Computed values

Q: What does optB88-vdW//rev-vdW-DF2 give for CH3CHCH(a) → CH3CCH(a) + H(a) on the Al-terminated (100) face of NiAl (remark: not checked against measurements)?
A: The reaction energy (each species adsorbed separately) is -0.38 eV.